At the r2SCAN level, silicon replacing aluminum in AlAs (q = +1, point group T$_{d}$) shows a Si–As separation averaged over 4 neighbours of the defect's silicon atom (64-site supercell, single-k-point sampling) of 2.397 Å and a net integrated spin magnetization of 0 μ_B.